DFT results

## L12 NiPt<sub>3</sub>
r²SCAN results
density of states N(E) averaged over approximately E<sub>F</sub> ± 0.4 eV: 1.208 states/eV per atom
degree of spin polarisation around E<sub>F</sub>: -39.51 %
largest single-site spin moment (m<sub>max</sub>): 0.958 Bohr magnetons

## Sn3PbTe4 [Pm-3m]
PBE results
Debye temperature from elastic constants: 204.5 K

## rhombohedral WTiC<sub>2</sub>(10-10) [R-3m], 3.5 Å film
LDA results
E<sub>vac</sub> − E<sub>F</sub>: 4.2 eV

## trigonal Ni<sub>2</sub>In<sub>3</sub>(10-10) [P-3m1], 3.8 Å film
PBE results
density of states N(E) averaged over approximately E<sub>F</sub> ± 0.2 eV: 0.891 states/eV per atom